First-principles data

- (101)-oriented alpha-cristobalite SiO2 with 4.9 Q3 Si-OH surface sites per nm², band of the Hf-Cl stretch of Cl bonded to Hf (mixed with the motion of the slab's own bonds; 3 modes per cell) at the reacting site after the step Al-O-H* + HfCl4 → Al-O-HfCl3* + HCl (earlier: AlMe3 monomer binds at O-H and loses Me as CH4, then H2O replaces the grafted group's Me with OH, releasing CH4 (twice)), cell area 1.6 nm²: GGA-PBEsol (remark: such values missed their lab check in r2SCAN+rVV10; the product may have lower forms; less sure, as it couples to atoms that were held) intensity-weighted band centre (harmonic) 363 cm-1